Calculated properties

r2SCAN on HSE06 geometries gives silver replacing tin in rutile SnO2 (charge 0, spin 1/2, about C2h symmetry, nucleus: Sn with 6 O at 2.06 to 2.07 Å, 5.73 Å from the atom with the most spin, mean of 4 alike) (remark: the isotropic part lacks core polarization) a Fermi contact term of the ¹¹⁹Sn hyperfine interaction of 10.5 MHz and a ¹¹⁹Sn dipolar hyperfine coupling T (A∥ = a_iso + 2T) of -0.12 MHz.